First-principles data

| Compound | Space group | Theory | Remark | Result | experiment |
|---|---|---|---|---|---|
| YZnSbS | R-3m, #166 | r2SCAN+D3(BJ) | - | mass density 5.297 g/cm^3; average nearest-neighbor distance 2.678 angstrom; a 4.418 angstrom; c 34.28 angstrom; average distance from the Sb site to its 4 nearest neighbors 2.709 angstrom | - |
| LaAg<sub>4</sub>Si<sub>2</sub> | I4/mmm, #139 | DFT-r2SCAN | - | mass density 7.785 g/cm^3; average nearest-neighbor distance 2.775 angstrom; a 7.014 angstrom; c 5.434 angstrom; average distance from the Si site to its 10 nearest neighbors 2.846 angstrom | - |
| Sr<sub>2</sub>PtSe | R-3m, #166 | DFT-r2SCAN | doubtful: two programs disagree under PBEsol | mass density 6.225 g/cm^3; average nearest-neighbor distance 3.100 angstrom; c 21.66 angstrom | - |
| CsRbWF<sub>6</sub> | P3m1, #156 | DFT-r2SCAN | - | mass density 5.333 g/cm^3; average nearest-neighbor distance 2.197 angstrom; a 6.313 angstrom; c 4.656 angstrom; average distance from the W site to its 6 nearest neighbors 1.970 angstrom | - |
| SrAl2 | P6/mmm | DFT-PBEsol | - | mass density 3.056 g/cm^3; average nearest-neighbor distance 2.909 angstrom; a 4.627 angstrom; average distance from the Al site to its 3 nearest neighbors 2.672 angstrom | SrAl2 (orthorhombic, Imma): density 3.12 g/cm³ |
| Zr<sub>6</sub>Mn<sub>2</sub>FeRh<sub>3</sub> | Cmmm, #65 | DFT-r2SCAN | - | mass density 8.440 g/cm^3; average nearest-neighbor distance 2.772 angstrom; a 4.566 angstrom; length of lattice vector b 13.69 angstrom; c 6.432 angstrom; mean interatomic distance between manganese and its 8 nearest neighbouring atoms 2.757 angstrom | - |
| CaSe<sub>3</sub> | Cmcm, #63 | DFT-r2SCAN | - | mass density 4.231 g/cm^3; average nearest-neighbor distance 2.540 angstrom; a 8.238 angstrom; length of lattice vector b 9.568 angstrom; c 5.517 angstrom; mean interatomic distance between calcium and its 10 nearest neighbouring atoms 3.198 angstrom | - |
| Ge<sub>4</sub>As<sub>3</sub>P | I4mm, #107 | DFT-r2SCAN | - | mass density 5.750 g/cm^3; average nearest-neighbor distance 2.458 angstrom; a 5.177 angstrom; c 11.77 angstrom; mean interatomic distance between phosphorus and its 5 nearest neighbouring atoms 2.578 angstrom; mean interatomic distance between arsenic and its 5 nearest neighbouring atoms 2.606 angstrom | - |
| Ta<sub>7</sub>NbPt<sub>4</sub> | I4mm, #107 | DFT-r2SCAN | - | mass density 17.27 g/cm^3; average nearest-neighbor distance 2.735 angstrom; a 4.747 angstrom; c 18.27 angstrom; mean interatomic distance between niobium and its 14 nearest neighbouring atoms 3.041 angstrom; mean interatomic distance between tantalum and its 14 nearest neighbouring atoms 3.020 angstrom | - |
| PbSbO<sub>2</sub>Br | P2<sub>1</sub>/m, #11 | DFT-HSE06 | - | mass density 6.309 g/cm^3; average nearest-neighbor distance 2.278 angstrom; a 7.424 angstrom; length of lattice vector b 4.135 angstrom; c 7.748 angstrom; conventional unit cell angle β 102.7 degrees | - |
| MgHg<sub>2</sub>SSe<sub>2</sub> | P3m1, #156 | DFT-r2SCAN | - | mass density 7.791 g/cm^3; average nearest-neighbor distance 2.758 angstrom; a 3.945 angstrom; c 9.732 angstrom; average distance from the Hg site to its 6 nearest neighbors 2.841 angstrom | - |
| BeZn<sub>3</sub>Te<sub>4</sub> | R3m, #160 | DFT-HSE06 | - | mass density 5.435 g/cm^3; average nearest-neighbor distance 2.574 angstrom; a 4.255 angstrom; c 41.82 angstrom; average distance from the Be site to its 4 nearest neighbors 2.530 angstrom | - |